Within r2SCAN, Y2Cu3Ga4Al (space group P-4m2) is found to have an interband ε2 (3 eV) of 12 and an interband ε2 (5 eV) of 8.1.
Within r2SCAN, BiSc6Se3S2 (space group C2/m) is found to have an interband ε2 (0.5 eV) of 54, an interband ε2 (0.75 eV) of 49, an interband ε2 (1 eV) of 23, an interband ε2 (1.25 eV) of 13, an interband ε2 (1.5 eV) of 11 and an interband ε2 (2 eV) of 6.2.
La2Pd3InGa4 (space group P-4m2) was studied in r2SCAN, where its interband ε2 (0.5 eV) equals 82, its interband ε2 (0.75 eV) equals 43, its interband ε2 (1 eV) equals 30, its interband ε2 (1.25 eV) equals 25, its interband ε2 (1.5 eV) equals 20 and its interband ε2 (2 eV) equals 16.
Within r2SCAN, Ga2 Mg1 Rh4 Sc1 (space group P4/mmm, #123) is found to have an interband ε2 (3 eV) of 14 and an interband ε2 (5 eV) of 11.
Within r2SCAN, Ir1 Sc1 Sn1 (space group P63/mmc, #194) is found to have an interband ε2 (0.5 eV) of 17, an interband ε2 (0.75 eV) of 26, an interband ε2 (1 eV) of 21, an interband ε2 (1.25 eV) of 10, an interband ε2 (1.5 eV) of 12 and an interband ε2 (2 eV) of 17.
Within r2SCAN, Ir1 Mo1 Ti1 V1 (space group F-43m, #216) is found to have an interband ε2 (3 eV) of 26 and an interband ε2 (5 eV) of 15.
Ca1 Zn4 (space group I4/mmm, #139) was studied in r2SCAN, where its interband ε2 (3 eV) equals 8.8 and its interband ε2 (5 eV) equals 3.5.
ZrFe4Pd (space group F-43m) was studied in r2SCAN, where its interband ε2 (3 eV) equals 13 and its interband ε2 (5 eV) equals 9.1.
In1 Mg1 Sn4 (space group C2/m, #12) was studied in r2SCAN, where its interband ε2 (3 eV) equals 9.2 and its interband ε2 (5 eV) equals 2.8.
Within r2SCAN, Cu1 S1 Se1 (space group Pmn21, #31) is found to have an interband ε2 (3 eV) of 8.9 and an interband ε2 (5 eV) of 6.4.
Within r²SCAN+U, BaSrNiO4 (space group I4mm) is found to have an interband ε2 (3 eV) of 2.8 and an interband ε2 (5 eV) of 0.78.
As4 Ca3 Ni4 (space group Immm, #71) was studied in r2SCAN, where its interband ε2 (0.5 eV) equals 38, its interband ε2 (0.75 eV) equals 22, its interband ε2 (1 eV) equals 16, its interband ε2 (1.25 eV) equals 18, its interband ε2 (1.5 eV) equals 14 and its interband ε2 (2 eV) equals 11.
Within r2SCAN, Au3 Cs4 Tl1 (space group Pmm2, #25) is found to have an interband ε2 (0.5 eV) of 6.0, an interband ε2 (0.75 eV) of 10, an interband ε2 (1 eV) of 6.0, an interband ε2 (1.25 eV) of 3.5, an interband ε2 (1.5 eV) of 4.2 and an interband ε2 (2 eV) of 4.5.
Bi1 O2 Zr2 (space group I4/mmm, #139) was studied in r2SCAN, where its interband ε2 (3 eV) equals 12 and its interband ε2 (5 eV) equals 8.7.
Within r2SCAN, Pd2 Pt1 Zn5 (space group I4/mmm, #139) is found to have an interband ε2 (3 eV) of 7.3 and an interband ε2 (5 eV) of 6.6.
NaCaRh4Ge4 (space group P4/mmm) was studied in r2SCAN, where its interband ε2 (0.5 eV) equals 29, its interband ε2 (0.75 eV) equals 27, its interband ε2 (1 eV) equals 17, its interband ε2 (1.25 eV) equals 14, its interband ε2 (1.5 eV) equals 13 and its interband ε2 (2 eV) equals 20.
Within r²SCAN+rVV10, Cu1 Ge2 Se4 (space group P-42m, #111) is found to have an interband ε2 (0.5 eV) of 2.3, an interband ε2 (0.75 eV) of 1.6, an interband ε2 (1 eV) of 1.1, an interband ε2 (1.25 eV) of 4.8, an interband ε2 (1.5 eV) of 5.7 and an interband ε2 (2 eV) of 5.2.
Within r2SCAN, Co1 Zr3 (space group Pnma, #62) is found to have an interband ε2 (0.5 eV) of 91, an interband ε2 (0.75 eV) of 64, an interband ε2 (1 eV) of 51, an interband ε2 (1.25 eV) of 40, an interband ε2 (1.5 eV) of 34 and an interband ε2 (2 eV) of 24.
Within r2SCAN, Ga1 In1 Mg3 (space group P21/m, #11) is found to have an interband ε2 (0.5 eV) of 119, an interband ε2 (0.75 eV) of 98, an interband ε2 (1 eV) of 72, an interband ε2 (1.25 eV) of 51, an interband ε2 (1.5 eV) of 43 and an interband ε2 (2 eV) of 21.
Within r2SCAN, HoRh4B4 (space group P42/nmc) is found to have an interband ε2 (0.5 eV) of 51, an interband ε2 (0.75 eV) of 40, an interband ε2 (1 eV) of 24, an interband ε2 (1.25 eV) of 27, an interband ε2 (1.5 eV) of 27 and an interband ε2 (2 eV) of 19.
Within r²SCAN+rVV10, Nb5 S2 (space group I4/mmm, #139) is found to have an interband ε2 (3 eV) of 16 and an interband ε2 (5 eV) of 13.
Within r2SCAN, La2 P1 Pd2 Sb1 (space group P-6m2, #187) is found to have an interband ε2 (0.5 eV) of 1.3, an interband ε2 (0.75 eV) of 2.2, an interband ε2 (1 eV) of 3.0, an interband ε2 (1.25 eV) of 12, an interband ε2 (1.5 eV) of 23 and an interband ε2 (2 eV) of 17.
Cu2 In5 Sr1 (space group Immm, #71) was studied in r2SCAN, where its interband ε2 (3 eV) equals 12 and its interband ε2 (5 eV) equals 4.0.
Within r²SCAN+rVV10, Ca2 Pd1 Sb2 (space group C2/m, #12) is found to have an interband ε2 (0.5 eV) of 34, an interband ε2 (0.75 eV) of 15, an interband ε2 (1 eV) of 12, an interband ε2 (1.25 eV) of 10, an interband ε2 (1.5 eV) of 11 and an interband ε2 (2 eV) of 12.
Ca2 Cu3 Ga4 In1 (space group P-4m2, #115) was studied in r2SCAN, where its interband ε2 (0.5 eV) equals 85, its interband ε2 (0.75 eV) equals 40, its interband ε2 (1 eV) equals 23, its interband ε2 (1.25 eV) equals 17, its interband ε2 (1.5 eV) equals 15 and its interband ε2 (2 eV) equals 16.
Within r2SCAN, P2 Ti1 V1 (space group P-3m1, #164) is found to have an interband ε2 (3 eV) of 12 and an interband ε2 (5 eV) of 11.
Y6Rh5Au (space group Cmmm) was studied in r2SCAN, where its interband ε2 (0.5 eV) equals 86, its interband ε2 (0.75 eV) equals 39, its interband ε2 (1 eV) equals 25, its interband ε2 (1.25 eV) equals 19, its interband ε2 (1.5 eV) equals 14 and its interband ε2 (2 eV) equals 8.7.
Within r2SCAN, MgTi3N4 (space group Cmmm) is found to have an interband ε2 (0.5 eV) of 15, an interband ε2 (0.75 eV) of 4.5, an interband ε2 (1 eV) of 5.1, an interband ε2 (1.25 eV) of 5.0, an interband ε2 (1.5 eV) of 3.5 and an interband ε2 (2 eV) of 2.6.
Within r2SCAN, Cu1 Ga2 Pd1 Sr1 (space group P4/nmm, #129) is found to have an interband ε2 (3 eV) of 5.3 and an interband ε2 (5 eV) of 6.2.
Within r2SCAN, ordered Mg0.5Zn1.5Pd (space group C2/c, #15) is found to have an interband ε2 (3 eV) of 10 and an interband ε2 (5 eV) of 5.4.
Within r2SCAN, beta-NdIr2Si2 is found to have an interband ε2 (3 eV) of 11 and an interband ε2 (5 eV) of 9.2.
Cu3 Sc4 Zn1 (space group Pmmm, #47) was studied in r2SCAN, where its interband ε2 (3 eV) equals 9.2 and its interband ε2 (5 eV) equals 9.4.